Calculated properties

Task: estimate the r2SCAN+rVV10 result for S_O near the a-HfO₂/monolayer MoS₂ interface (6.0 Å into the amorphous HfO2 from interface 1, at a site bonded to 3 Hf) (remark: one site in one model; shallow levels aren't counted).
Answer: ground-state charge for an electron chemical potential at the VBM of monolayer MoS₂ 2 e and ground-state defect charge q with ε_F at the monolayer MoS₂ conduction-band minimum 0.00 e

Q: What does HISS give for interstitial H near the interface of amorphous Al2O3 on monolayer MoS2 (0.4 Å into the monolayer MoS2 from interface 2, bonded to 1 S at charge +1, bonded to 1 S at charge -1) (remark: one site in one model; shallow levels aren't counted)?
A: The ground-state charge for an electron chemical potential at the VBM of monolayer MoS₂ is 1 e and the ground-state defect charge q with ε_F at the monolayer MoS₂ conduction-band minimum is -1 e.

Task: estimate the r2SCAN+rVV10 result for an O vacancy with added H near the interface of amorphous SiO₂ on monolayer MoS₂ (1.8 Å into the amorphous SiO2 from interface 1) (remark: one site in one model; shallow levels aren't counted; includes a wider rearrangement of the stack).
Answer: ground-state charge for an electron chemical potential at the VBM of monolayer MoS₂ 1 e and ground-state defect charge q with ε_F at the monolayer MoS₂ conduction-band minimum 0.00 e